Calculated properties

Task: estimate the GGA-PBE result for trigonal InGaAlAs3 (space group P3m1, trigonal).
Answer: ρ 4.722 g/cm^3, ⟨dNN⟩ 2.513 Å, a 4.162 Å, lattice parameter c 10.23 Å and avg. NN distance at the As site (4 neighbors) 2.553 Å

Task: estimate the GFN1-xTB (tight binding) result for monoclinic ordered W0.875Mo0.125 (space group C2/m, monoclinic).
Answer: cell volume per atom 17.2 Å^3/atom

Q: What does MS2 give for TiSn2SiO8 (space group P3m1)?
A: The harmonic average of the effective mass of holes over crystal directions is 3.175 mₑ.

Q: What does MS2 give for SnGe2Se3 (space group Cm)?
A: The computed Eg (direct) is 0.204 eV.

Task: estimate the GGA-PBEsol result for L21 MnFe2Al (remark: not the ground state).
Answer: mean Fermi velocity ⟨vF⟩ 1.171 10⁵ m/s and maximum spin magnetic moment on a single atom 2.159 Bohr magnetons

Q: What does optB88-vdW give for tetragonal HgBr (space group I4/mmm, tetragonal)?
A: The harmonic average of the effective mass of holes over crystal directions is 0.680 mₑ.

Task: estimate the GGA-PBEsol result for GeSi5C5Sn (space group Cm) (+1.2% shear strain between [100] and [010]).
Answer: mean density of states in a window of roughly ±0.4 eV centred on EF 0.094 states/eV per atom, ΔE vs. the undeformed cell 0.479 meV per atom and σ_shear 1.057 GPa

Task: estimate the GGA-PBEsol result for cubic V3O4 (space group Fd-3m, cubic).
Answer: ΔEf -2.04 eV/atom